First-principles data

At the DFT-r2SCAN level, Mo2Si (space group P4/nmm) (on the lattice of Ti2Si) shows a theoretical bandgap energy of 0.0 eV.
At the DFT-PBEsol level, Al5NPAs3 (space group Cm) shows a theoretical bandgap energy of 0.5 eV.
According to DFT-r2SCAN, Nb2AuC (space group P63/mmc) (remark: without LO-TO splitting) has a maximum zone-center phonon frequency (no LO-TO splitting) of 632 cm^-1.
At the DD-PBE0 level, CaTl2I4 (space group C2/m) shows a theoretical bandgap energy of 3.6 eV.